Calculated properties

Calculations on W on Si's site at the Si core of the Frank partial of vacancy type in SiC (P63mc) (4H polytype, Burgers vector 1/4[0001], line along ⟨11-20⟩, fault plane (0001), lowest core structure found, one defect per 12.3 Å of line) with HSE06 on r²SCAN geometries (remark: the same calculation in r2SCAN missed its lab check in Si) yield a binding energy to the dislocation (positive = attractive) at a Fermi level 0.59 eV above the VBM of 1.25 eV and a binding energy to the dislocation (positive = attractive) at a Fermi level 2.27 eV above the VBM of 2.06 eV.
Calculations on gold interstitial at the 90° Shockley partial in silicon (Fd-3m) (Burgers vector 1/6⟨112⟩, line along ⟨110⟩, glide plane (111), core structure: glide set, with the double-period reconstruction, one defect per 15.4 Å of line) with r²SCAN (remark: this method missed its lab check) yield a binding energy to the dislocation (positive = attractive) at a Fermi level 0.07 eV above the VBM of 1.45 eV and a binding energy to the dislocation (positive = attractive) at a Fermi level 0.59 eV above the VBM of 1.49 eV.